Cu [Fm-3m], Al-P pair (Al on Cu's site and P on Cu's site), 108-site supercell, 4.40 Å apart, on lattice sites 4.37 Å apart, sharing 2 host neighbours
functional: r2SCAN
change in total relaxation volume on association of the two defects: 0.1 Å3
greatest distance moved by a host atom: 0.04 angstrom
Al Bader charge: 1.76 e
nearest Al–Cu separation: 2.53 angstrom
displacement of Al from the ideal lattice site: 0.02 angstrom
P Bader charge: -0.57 e